Compound  Space group  Method  Result
C12H22O2  P21, No. 4  r2SCAN+rVV10  H–O nearest-neighbor distance 0.98 Å; C–H nearest-neighbor distance 1.09 Å; C–C nearest-neighbor distance 1.34 Å
PdPbCsCl6  C2, No. 5  r2SCAN+rVV10  Pd–Cl nearest-neighbor distance 2.32 Å; Pb–Cl nearest-neighbor distance 2.87 Å; Cs–Cl nearest-neighbor distance 3.37 Å
Np3PbCs2S8  R3m, No. 160  r2SCAN+rVV10  Np–S nearest-neighbor distance 2.62 Å; Pb–S nearest-neighbor distance 2.69 Å; Cs–S nearest-neighbor distance 3.31 Å
Co3HfSi2  C2/m, No. 12  r²SCAN  Co–Si nearest-neighbor distance 2.17 Å; Hf–Co nearest-neighbor distance 2.75 Å; Hf–Si nearest-neighbor distance 2.76 Å